Computed values

Compound	Space group	Theory	Shear modulus (Hill average) [GPa]	Young's modulus (Hill average) [GPa]	Highest zone-centre vibration of the computed cell [cm⁻¹]	Poisson's ratio (Hill average)	Longitudinal speed of sound in a polycrystal [km/s]	Transverse speed of sound in a polycrystal [km/s]
CdCaSrAsSb	Cmc21	PET-OMat-S (machine-learned potential)	21.57	53.96	206.1	0.251	3.660	2.111